Within HLE16, AsGaHK (space group #156) (remark: doubtful) is found to have a harmonic average of the effective mass of holes over crystal directions of 0.244 m0.
N2PbTiZr (space group #63) was studied in BEEF-vdW, where its calculated band gap equals 0.00 eV.
Na2P2Pt (space group #63) was studied in HSE06 (remark: doubtful: it includes the strain energy of another functional's geometry), where its formation energy per atom equals -0.56 eV atom⁻¹.
Within PBEsol, Al4LuNb (space group #216) is found to have a formation energy per atom of -0.39 eV atom⁻¹.